Calculated properties

Formula; Space group; System; Functional; Remark; m_e* [m_e]
ordered Mg₀.₃₇₅Zn₀.₆₂₅Te; Cm, no. 8; -; GGA-PBE; -; 0.12
Li₂InGaO₄; P3̄m1, no. 164; -; r²SCAN; -; 0.32
NaLiTa2O6; R3; -; GGA-PBEsol; -; 2.41
Zn₆S₂Se₃Te; Pm, no. 6; -; DFT-LDA; -; 0.09
ZrSn₂S₆; C2/m, no. 12; sheet, 1 ML; GLLB-SC; -; 0.74
In₄P₂AsSb; Pmm2, no. 25; -; r2SCAN+D3(BJ)-ATM; doubtful: the gap is so narrow that the bands may be inverted; 0.03
SnGeSTe; Cm; -; GGA-PBE; -; 0.23
Na₅InSe₄; P2₁/m, no. 11; -; GGA-PBE; -; 0.21
ZrGeTe₄; Cmc2₁, no. 36; sheet, 1 ML; vdW-DF2; -; 0.49
Hf2ZrTiS8; P2/m; -; PBE+D3(BJ); doubtful; 0.64
Li4Zn4As3P; P-43m; -; r²SCAN; -; 0.30
SnZnS₂; R3m, no. 160; sheet, 1 ML; GLLB-SC; -; 0.61